Relaxed structures from a DFT study of an O vacancy near the interface of orthorhombic HfO2(100) on amorphous Al2O3

They can include metastable forms and reference structures, such as a clean host or a free molecule. Learned potentials proposed many of the starting structures, and made any amorphous part.

A periodic cell (Al108Hf100O361, charge -1, net moment 1 μB), relaxed in HSE06:
569
Lattice="11.312 11.2991 0 -11.2096 11.2991 0 0 0 24.4026" pbc="T T T"
O -4.117 15.25 0.042
O 3.608 8.148 0.099
O -7.655 8.153 0.114
O -3.777 8.671 0.115
O 7.493 8.657 0.107
O -6.77 10.736 0.092
O 4.482 10.732 0.083
O -5.026 12.889 0.092
O 6.222 12.889 0.11
O 7.134 15.253 0.056
O 1.38 3.398 0.16
O -2.674 6.098 0.166
O 1.429 14.706 0.154
O -6.531 15.77 0.231
O 4.723 15.771 0.246
O -2.616 17.388 0.163
O 10.04 10.049 0.375
O -1.222 10.053 0.36
O -0.177 6.466 0.53
O -9.448 10.961 0.524
O 1.811 10.956 0.537
O -2.252 13.481 0.495
O 8.975 13.476 0.48
O -0.121 17.763 0.526
Hf -4.859 11.065 0.947
Hf 6.373 11.071 0.966
Hf -2.442 4.24 1.146
Hf 4.131 6.368 1.05
Hf -9.314 12.961 1.127
Hf 1.942 12.964 1.116
Hf -2.375 15.532 1.144
Hf 4.186 17.669 1.058
Hf -0.207 8.343 1.216
Hf -0.153 19.628 1.221
Hf 1.058 5.063 1.416
Hf 1.118 16.367 1.419
Hf -3.729 7.2 1.512
Hf -8.016 9.7 1.462
Hf 3.241 9.687 1.452
Hf -5.689 14.327 1.46
Hf 5.547 14.317 1.479
Hf -3.681 18.486 1.5
Hf -1.356 11.92 1.552
Hf 9.878 11.922 1.552
O -7.448 13.104 1.815
O 3.794 13.091 1.821
O 1.549 8.521 2.045
O -3.11 10.913 1.968
O 8.133 10.908 1.97
O -0.664 4.006 2.063
O -0.606 15.329 2.087
O 1.589 19.866 2.074
O 5.91 6.145 2.222
O -5.351 6.168 2.229
O -1.826 7.9 2.418
O 5.074 10.166 2.444
O -1.783 19.2 2.406
O 0.424 1.143 2.485
O 2.805 5.615 2.514
O -6.172 10.184 2.457
O 0.487 12.462 2.481
O -3.91 14.698 2.548
O 2.849 16.942 2.519
O 7.333 14.695 2.555
O 3.867 7.944 2.69
O -7.402 7.975 2.72
O -5.166 12.509 2.679
O 6.062 12.496 2.716
O 1.628 3.379 2.766
O -2.918 5.642 2.782
O -0.692 10.219 2.806
O 1.685 14.7 2.764
O -2.868 16.942 2.781
O -0.672 21.535 2.842
O 0.404 6.315 3.124
O -4.164 8.515 3.117
O 7.093 8.508 3.103
O -8.604 10.887 3.134
O 0.453 17.667 3.117
O 2.647 10.824 3.172
O -1.823 13.045 3.228
O 9.414 13.056 3.219
O -6.327 15.218 3.228
O 4.922 15.246 3.224
Hf -2.459 9.631 3.699
Hf 8.775 9.615 3.694
Hf -6.87 11.932 3.71
Hf -0.152 2.879 3.763
Hf -4.685 5.106 3.847
Hf 2.128 7.371 3.755
Hf 4.344 11.899 3.772
Hf -0.075 14.166 3.774
Hf -4.632 16.398 3.848
Hf 2.173 18.7 3.775
Hf 3.067 4.061 4.113
Hf -1.399 6.34 4.083
Hf -5.933 8.616 4.085
Hf 5.314 8.59 4.072
Hf -10.452 10.848 4.097
Hf 0.816 10.801 4.128
Hf -3.671 13.119 4.067
Hf 7.567 13.114 4.075
Hf 3.112 15.384 4.117
Hf -1.352 17.626 4.073
O 0.91 8.763 4.593
O -3.604 11.057 4.606
O 7.697 11.057 4.632
O -8.041 13.302 4.628
O 3.228 13.344 4.619
O -1.295 4.303 4.662
O -5.823 6.582 4.697
O 5.429 6.565 4.699
O -1.234 15.599 4.664
O 1.002 20.112 4.652
O 0.151 1.284 5.114
O 2.414 5.806 5.121
O -2.08 8.071 5.078
O 4.706 10.312 5.083
O -6.584 10.361 5.105
O 0.268 12.545 5.125
O 2.457 17.119 5.124
O -2.019 19.37 5.07
O -4.288 14.819 5.17
O 6.962 14.822 5.173
O 3.523 8.097 5.32
O -1.046 10.341 5.33
O -5.434 12.598 5.346
O 1.304 3.535 5.383
O -3.2 5.802 5.359
O -7.712 8.092 5.36
O 10.332 10.325 5.411
O 5.816 12.579 5.374
O 1.359 14.82 5.388
O -3.144 17.098 5.357
O -0.19 6.547 5.822
O -4.673 8.823 5.816
O 6.6 8.806 5.798
O -9.185 11.048 5.836
O -2.386 13.312 5.816
O 8.845 13.318 5.828
O -6.89 15.582 5.845
O 4.386 15.601 5.841
O -0.137 17.839 5.82
Hf -2.548 4.065 6.388
Hf 4.193 6.366 6.39
Hf -0.264 8.657 6.358
Hf 6.461 10.834 6.379
Hf -4.774 10.86 6.367
Hf 2.043 13.007 6.364
Hf -9.273 13.081 6.386
Hf -2.496 15.358 6.389
Hf 4.273 17.644 6.392
Hf -0.246 19.886 6.38
Hf 3.112 9.729 6.644
Hf 0.954 5.129 6.714
Hf -3.501 7.397 6.699
Hf -8.011 9.657 6.729
Hf -1.239 11.899 6.7
Hf 9.98 11.903 6.711
Hf -5.741 14.161 6.73
Hf 5.531 14.172 6.741
Hf 1.019 16.401 6.722
Hf -3.48 18.678 6.701
O 6.047 6.223 7.246
O -0.729 3.951 7.291
O -5.199 6.243 7.254
O 1.538 8.434 7.27
O -2.978 10.778 7.297
O 8.274 10.767 7.301
O -7.448 12.996 7.292
O 3.823 13.086 7.334
O -0.685 15.268 7.302
O 1.578 19.848 7.292
O 0.458 1.105 7.717
O 2.741 5.621 7.702
O -1.74 7.939 7.75
O 0.526 12.437 7.728
O -3.965 14.696 7.743
O 2.79 16.952 7.696
O -1.716 19.22 7.744
O -6.217 10.168 7.779
O 5.013 10.18 7.769
O 7.304 14.707 7.757
O 1.608 3.358 8.025
O -2.83 5.653 7.957
O -7.368 7.922 7.977
O 3.898 7.904 7.962
O -0.65 10.172 7.985
O -5.085 12.439 8.005
O 6.179 12.445 8.012
O -2.792 16.94 7.965
O -0.599 21.45 8.003
O 1.64 14.717 8.067
O 7.151 8.48 8.443
O 2.658 10.792 8.421
O 0.444 17.567 8.448
O 0.4 6.218 8.467
O -4.094 8.475 8.453
O -8.565 10.756 8.496
O -1.829 13.044 8.468
O 9.426 13.042 8.479
O -6.31 15.245 8.488
O 4.961 15.286 8.488
Hf -0.195 2.845 9.017
Hf -4.648 5.143 8.988
Hf 2.129 7.347 8.968
Hf -2.434 9.671 9.037
Hf 8.819 9.668 9.044
Hf -6.832 11.872 9.019
Hf 4.428 11.868 8.996
Hf -0.137 14.151 9.021
Hf -4.61 16.429 8.986
Hf 2.173 18.649 8.98
Hf 3.089 3.991 9.338
Hf -1.406 6.369 9.326
Hf -10.433 10.762 9.28
Hf 0.819 10.785 9.272
Hf 3.149 15.286 9.346
Hf -1.361 17.657 9.331
Hf -5.886 8.54 9.382
Hf 5.347 8.546 9.351
Hf -3.628 13.133 9.392
Hf 7.625 13.138 9.405
O -5.903 6.506 9.822
O 5.351 6.498 9.814
O 0.937 8.769 9.885
O -8.02 13.249 9.92
O 3.241 13.247 9.926
O 0.993 20.059 9.909
O -1.236 4.332 9.979
O -3.572 11.11 9.955
O 7.695 11.113 9.959
O -1.175 15.639 9.99
O 2.443 5.712 10.226
O 2.495 17.015 10.223
O 0.194 1.19 10.281
O 0.239 12.498 10.294
O -4.222 14.871 10.332
O 7.031 14.877 10.342
O -1.996 8.094 10.396
O -1.946 19.386 10.39
O -3.225 5.859 10.515
O -6.533 10.303 10.486
O 4.717 10.305 10.47
O -3.183 17.155 10.515
O -7.746 8.033 10.635
O 3.513 8.034 10.626
O -0.987 10.389 10.585
O 10.274 10.382 10.598
O 1.302 3.461 10.687
O -5.492 12.631 10.679
O 5.77 12.629 10.675
O 1.364 14.76 10.715
O -4.529 8.852 11.005
O 6.727 8.853 10.993
O -2.363 13.32 11.149
O -0.189 6.59 11.171
O -9.164 10.882 11.178
O 2.099 10.882 11.153
O 8.898 13.321 11.154
O -6.871 15.526 11.211
O 4.39 15.529 11.219
O -0.14 17.886 11.173
Hf -9.338 12.858 11.488
Hf 1.929 12.858 11.493
Hf -2.664 4.143 11.621
Hf 4.086 6.26 11.592
Hf -0.242 8.713 11.606
Hf -2.617 15.441 11.621
Hf 4.138 17.559 11.601
Hf -0.195 20.007 11.619
Hf -4.765 10.817 11.67
Hf 6.49 10.811 11.662
Hf 0.803 5.033 11.868
Hf -3.416 7.385 11.936
Hf 0.849 16.329 11.881
Hf -3.376 18.685 11.929
Hf -7.881 9.512 12.087
Hf 3.378 9.511 12.078
Hf -1.232 11.912 12.133
Hf 10.024 11.906 12.137
Hf -5.89 14.028 12.179
Hf 5.377 14.028 12.176
O -5.376 6.785 12.334
O 5.881 6.784 12.33
O -0.852 4.094 12.632
O -0.807 15.391 12.639
O 2.361 5.899 12.708
O -2.863 10.635 12.664
O 8.393 10.632 12.664
O -7.809 13.26 12.725
O 3.457 13.26 12.729
O 2.411 17.2 12.711
O 1.493 8.501 12.754
O 1.543 19.8 12.764
O 0.401 1.625 12.899
O 0.455 12.922 12.907
O -4.123 14.682 12.938
O 7.141 14.684 12.94
O -2.953 5.684 13.071
O -1.614 8.059 13.09
O -0.199 10.307 13.071
O -2.908 16.983 13.068
O -1.569 19.354 13.093
O -0.153 21.604 13.083
O -6.068 9.78 13.165
O 5.188 9.782 13.155
O -5.112 12.223 13.172
O 6.151 12.222 13.167
O -7.456 7.688 13.399
O 3.803 7.69 13.392
O -3.894 8.217 13.812
O 7.361 8.214 13.809
O -1.86 1.94 13.887
Al -0.329 2.955 13.917
O 1.367 3.856 13.875
Al -5.65 7.76 13.87
Al 5.606 7.757 13.867
O -8.407 10.407 13.873
O 2.851 10.411 13.863
O -1.812 13.238 13.887
Al -0.28 14.252 13.922
O 1.417 15.157 13.88
Al 2.103 7.138 14.011
Al -2.612 9.477 14.038
Al 8.645 9.472 14.038
Al 2.155 18.437 14.017
O -6.805 15.065 14.115
O 4.458 15.071 14.116
Al 1.185 9.881 14.156
Al -8.329 14.173 14.155
Al 2.936 14.179 14.155
Al 1.237 21.179 14.162
Al -3.316 14.008 14.329
Al 7.949 14.009 14.33
O 0.316 6.342 14.43
O 0.366 17.64 14.431
Al -3.597 5.711 14.712
Al -1.121 7.327 14.696
Al -3.55 17.012 14.707
Al -1.072 18.624 14.699
O -5.345 6.053 14.785
O 5.91 6.053 14.781
Al -4.838 11.628 14.796
Al 6.425 11.628 14.79
Al -7.063 9.915 14.974
Al 4.196 9.918 14.965
Al 4.46 5.137 15.176
O -3.505 10.515 15.227
O 7.754 10.512 15.225
Al 4.514 16.44 15.18
O 2.751 5.794 15.331
O 1.576 8.396 15.257
O 2.803 17.094 15.335
O 1.626 19.693 15.264
O -3.185 4.116 15.394
Al 0.971 4.939 15.371
O -1.261 9.019 15.363
O -3.141 15.417 15.39
Al 1.021 16.238 15.374
O -1.213 20.314 15.367
O -6.016 8.489 15.465
O 5.24 8.491 15.46
O -4.245 13.106 15.466
O 7.02 13.103 15.462
O -8.885 13.401 15.532
O 2.383 13.403 15.531
O -0.486 3.84 15.563
O -10.495 10.941 15.606
O 0.766 10.943 15.6
O -0.438 15.141 15.565
O -2.366 6.574 15.705
O -2.318 17.87 15.705
O -6.213 11.285 15.775
O 5.048 11.286 15.768
O -8.037 9.912 16.497
O 3.221 9.916 16.489
Al -9.567 12.2 16.489
Al 1.701 12.198 16.482
Al -1.914 3.96 16.638
Al -0.289 9.926 16.552
Al -1.869 15.267 16.633
Al -0.24 21.222 16.555
O 4.424 4.862 16.93
Al 2.205 8.613 16.913
Al -3.086 10.264 16.921
Al 8.174 10.262 16.918
O 4.477 16.165 16.934
Al 2.254 19.912 16.919
Al -5.17 8.111 16.97
Al 6.086 8.112 16.966
O 1.156 5.219 17.195
Al -3.915 13.282 17.157
Al 7.349 13.281 17.153
O 1.207 16.518 17.197
O -2.216 2.308 17.268
O -3.436 8.593 17.293
O 7.82 8.592 17.291
O -2.168 13.613 17.26
Al 2.908 5.646 17.448
O -4.636 6.432 17.414
O 9.771 10.848 17.417
O -1.487 10.854 17.416
Al 2.96 16.946 17.449
O -4.59 17.732 17.41
Al -6.933 10.967 17.462
Al 4.331 10.966 17.456
Al -2.732 6.854 17.629
Al -2.685 18.155 17.631
O 0.456 1.374 17.737
O 3.087 7.365 17.74
O -3.946 11.592 17.726
O 7.311 11.59 17.72
O 0.514 12.679 17.727
O 3.136 18.663 17.746
O 0.72 9.146 17.78
O -8.428 11.949 17.832
O 2.836 11.948 17.829
O 0.77 20.445 17.786
O -5.935 9.387 17.898
O 5.323 9.389 17.894
O -4.792 14.505 17.888
O 6.471 14.506 17.876
Al -5.299 16.139 17.893
Al 5.964 16.138 17.896
O -2.288 5.061 17.965
O -2.246 16.361 17.964
O -0.977 7.146 18.227
Al -1.147 12.485 18.197
Al 10.106 12.474 18.216
O -0.927 18.443 18.229
Al 0.205 5.842 18.564
Al 0.257 17.142 18.566
O -6.178 11.585 18.991
O 5.083 11.585 18.989
Al -9.576 12.394 19.147
Al 1.687 12.394 19.142
O 3.094 5.339 19.272
Al 0.04 8.322 19.276
O 3.143 16.637 19.274
Al 0.09 19.621 19.28
Al -4.344 11.408 19.44
Al 6.918 11.412 19.436
O 1.207 6.988 19.457
O 1.256 18.286 19.463
Al -6.283 9.207 19.585
Al 4.98 9.214 19.583
O 1.662 2.849 19.719
O -3.311 6.785 19.711
Al 3.044 7.231 19.73
O 1.713 14.147 19.717
O -5.386 16.232 19.657
O 5.875 16.226 19.66
O -3.26 18.087 19.708
Al 3.094 18.528 19.734
O -1.113 2.123 19.759
O -0.453 4.74 19.767
O -6.292 7.467 19.847
O 4.97 7.472 19.844
O -8.058 9.182 19.817
O 3.204 9.184 19.814
O -1.064 13.412 19.751
O -0.405 16.034 19.761
Al -2.26 5.136 19.945
O 0.524 11.151 19.945
Al -2.211 16.434 19.941
O -10.738 11.153 19.954
O -2.476 11.479 19.989
O 8.798 11.487 19.972
O -1.476 8.877 20.12
O -1.425 20.178 20.122
Al 3.035 3.882 20.221
Al 3.086 15.181 20.222
O -3.183 3.702 20.305
Al -4.984 6.444 20.33
Al 6.277 6.449 20.326
O -4.864 9.983 20.34
O 6.401 9.989 20.338
O -4.441 12.924 20.349
O 6.824 12.926 20.345
O -6.786 14.13 20.306
O 4.476 14.131 20.313
O -3.131 14.996 20.299
Al 0.079 3.206 20.396
Al -6.787 12.38 20.427
Al 4.474 12.38 20.424
Al 0.126 14.499 20.389
O -8.469 11.86 20.494
O 2.792 11.861 20.489
Al -4.97 14.674 20.453
Al 6.292 14.674 20.471
Al -1.052 10.56 20.639
Al 10.21 10.56 20.646
Al -2.654 13.274 20.618
Al 8.609 13.281 20.619
Al -9.215 10.216 20.73
Al 2.044 10.217 20.724
O 0.815 8.919 20.953
O 0.866 20.22 20.958
Al -2.394 7.677 21.133
Al -2.342 18.977 21.134
O -1.982 5.979 21.563
O -1.931 17.276 21.558
O 3.019 7.159 21.781
O 3.07 18.459 21.787
O 2.504 4.29 21.915
O -6.232 11.606 21.95
O 5.029 11.608 21.946
O 2.554 15.589 21.915
O -3.554 8.691 22.028
O 7.708 8.697 22.025
O 0.211 2.76 22.103
O -4.876 6.237 22.066
Al -4.963 10.265 22.092
Al 6.301 10.27 22.093
O 0.258 14.057 22.096
O -4.822 17.542 22.062
O -5.021 14.814 22.266
O 6.246 14.803 22.282
O 0.463 6.337 22.436
Al 0.272 8.092 22.391
O -8.496 10.075 22.405
O 2.761 10.078 22.4
O -1.004 10.552 22.387
O 10.252 10.551 22.396
O -2.514 13.363 22.388
O 8.749 13.359 22.386
O 0.515 17.636 22.435
Al 0.323 19.391 22.395
O -5.99 8.868 22.537
O 5.271 8.87 22.528
Al 2.123 5.892 22.634
Al 2.174 17.19 22.637
Al -7.688 8.53 22.793
Al 3.573 8.533 22.781
Al 1.783 2.982 22.899
O -1.437 7.976 22.882
Al 1.828 14.281 22.894
O -1.386 19.271 22.882
Al -4.702 7.757 23.102
Al 6.559 7.762 23.098
Al -7.58 11.448 23.103
Al 3.68 11.45 23.095
Al -1.245 5.994 23.293
Al -1.191 17.29 23.288
Al -1.121 2.473 23.404
Al -2.454 9.562 23.386
Al 8.802 9.56 23.395
O -3.863 10.844 23.378
O 7.392 10.843 23.39
O -8.488 12.908 23.392
O 2.767 12.907 23.385
Al -3.964 13.788 23.366
Al -1.068 13.771 23.405
Al 7.314 13.78 23.397
Al -5.185 16.269 23.392
Al 6.072 16.263 23.401
O -1.265 4.22 23.776
O 0.814 8.917 23.812
Al 0.258 10.656 23.787
O -1.205 15.518 23.773
O 0.862 20.214 23.82
Al 0.306 21.955 23.799
O -0.158 1.111 24.221
O -0.092 12.408 24.208
O -5.375 6.664 24.317
O 5.889 6.665 24.315
O 2.421 5.819 24.358
O 2.475 17.123 24.359
